Crystal  Space group  Case  Theory  Difference between the largest and the smallest expansion along the cell's axes, from 300 K to 1600 K, in dynamics under a universal potential [10⁻⁶/K]
Fe7Ir  No. 229  temperature: 1600  PET-OMat  0.0